DFT results

Formula & System & Theory & Remark & Result \\
\hline
an isolated pair of neutral Mn and Re atoms & lowest electronic state found, relative to the separate atoms & scalar-relativistic ωB97M-V & not checked against measurements; lacks spin-orbit coupling, which matters here & interaction energy ΔE$_{int}$ at 1 Å 128.1 eV; interaction energy ΔE$_{int}$ at 1.1 Å 75.34 eV; interaction energy ΔE$_{int}$ at 1.2 Å 43.84 eV; interaction energy ΔE$_{int}$ at 1.3 Å 25.23 eV; interaction energy ΔE$_{int}$ at 1.4 Å 14.50 eV; interaction energy ΔE$_{int}$ at 1.5 Å 8.392 eV \\
rutile TiO2 with 1 Be for Ti and 2 F for O in 16 formula units & lowest arrangement found, stress-free, space group P1, the ideal rutile cell's axes a ≤ b & DFT-PBEsol & not checked against measurements; the rutile cell is partly reconstructed; the rutile cell can't hold a distortion that may lower it; undoped rutile TiO2 comes out much too soft; includes local shifts around the defects & average polar displacement of Ti along a 0.031 angstrom; b component of the average Ti polar displacement 0.009 angstrom; c component of the average Ti polar displacement 0.010 angstrom; point-charge polarization with formal ionic charges 11.2 μC cm⁻² \\
isolated slab with 8 metal-atom layers built from bulk ferroelectric Pca21 Hf$_{0.5}$Zr$_{0.5}$O$_2$ in the (101) orientation & P along c, Hf and Zr ordered on alternate planes, F⁻ adsorption on the positive side and F-for-O substitution on the negative side, 2 of each per 37 Å² & r2SCAN on r2SCAN+rVV10 geometries & not checked against measurements & total energy of the corresponding bulk phase relative to the bulk m-phase (P21/c) 54.6 meV per cation \\
the gas-phase dissociative ionization e⁻ + BFI2 → BI2⁺ + F + 2 e⁻ & - & B2GP-PLYP-D3(BJ)//ωB97X-D3(BJ) & not checked against measurements & thermodynamic threshold energy at 0 K 13.55 eV \\
(110) slab in vacuum with 3 cation layers cleaved from bulk rock-salt GaN (space group Fm-3m) & clean surface & r2SCAN+rVV10 & not checked against measurements & energy of the crystal that it was cut from relative to the bulk wurtzite (P63mc) phase 867.8 meV per cation \\
the gas-phase reaction HfI4 + cyclo[CH2SiH2CH2SiH2] → Hf(CH2SiH2CH2SiH2I)I3 & second reactant: a molecular model of a carbosilane ring of two Si; surface modeled: a low-k organosilicate & PW6B95-D3(BJ)//ωB97X-D3(BJ) & not checked against measurements; another of the model's groups binds in the highest saddle, which may lie too low & activation enthalpy at 298 K relative to the separated reactants on the singlet surface 70.4 kJ mol⁻¹ \\
breakdown of Mo(C$_6$H$_6$)$_2$ already adsorbed on molybdenum (321) into Mo(C$_6$H$_6$)* and C$_6$H$_6$* & - & r2SCAN+rVV10//rev-vdW-DF2 & the same calculation in rev-vdW-DF2 missed its lab check; DFT didn't follow the whole path & activation energy (E$_a$) relative to the adsorbed reactant state 0.20 eV; E$_{TS}$ relative to the gas-phase reactant -5.20 eV \\
amorphous indium gallium oxide with an atomic In:Ga ratio of 3:1 & O atom (bonded to 2 In and 1 Ga; 3.63 Å from the defect) at interstitial H (charge +1; as a hydroxyl; nearest metals In at 2.5 Å, In at 2.7 Å, In at 2.7 Å, Ga at 2.8 Å and Ga at 2.9 Å) & DFT-r2SCAN & such values missed their lab check; a learned potential made the glass; includes a lasting rearrangement of the glass & ¹⁷O quadrupolar coupling constant C_Q 4.71 MHz; EFG asymmetry parameter η 0.09 \\
4H-carborundum & substitutional fluorine impurity at the carbon site adjacent to a substitutional boron impurity at the carbon site, 4H polytype, charge +1, spin 1/2, on the quasi-cubic site of C and the quasi-cubic site of C, about C1 symmetry, nucleus: Si with 3 C at 1.89 to 1.90 Å and 1 B at 1.96 Å, 6.32 Å from the atom with the most spin & r2SCAN on HSE06 geometries & this charge is never the stable one & site spin magnetisation (Voronoi-cell integration) 0.012 electrons \\
gas-phase reaction Sb(iBu)3 → Sb(iBu)2 + iBu & - & a collision-limit estimate on PBE0-D3(BJ) & not checked against measurements & upper bound on log10(k∞/s⁻¹) at 200 °C -4.8; upper bound on log10(k∞/s⁻¹) at 300 °C -0.3; upper bound on log10(k∞/s⁻¹) at 400 °C 2.9 \\
Si (Fd-3m) substitutionally doped with 1.5×10²¹ cm⁻³ Sb (3.12 at.%) & periodically repeated neutral dopants, lattice constants fixed at the undoped r2SCAN values, no SOC & DFT-r2SCAN & not checked against measurements & ratio of doped to pristine band group velocity at the Fermi level, with supercell folding corrected for 1; spectral weight retained by the unfolded band at E$_F$ 98 %; Sb-projected weight of the band at E$_F$ 8.2 %; projected weight of the undoped band on the atom to be replaced, at the Fermi surface 3.1 % \\
aqueous cleavage of the Ge-O bond of Ge(OH)3-OSiH3 (a cluster model of SiGe's oxide) by HF2⁻ with NH4⁺ & 3 extra explicit H2O, [preassociated etchant] = 1 M, associative mechanism & LC-ωPBE-D3(BJ)/SMD//B3LYP-D4 & this method missed its lab check; in ωB97M-V/SMD it lies below a neighboring minimum, so is no barrier from that side & ΔG(separated reactants → TS2) at 25 °C (H transfer) 19.7 kJ mol⁻¹ \\